Computed values

We ran r2SCAN on an O-for-N substitution in β-Si₃N₄ (P6₃/m, no. 176) (site: N, Wyckoff 2c (3-fold axis), charge state: +1) and found that its O off-site displacement Δr is 0.00 Å.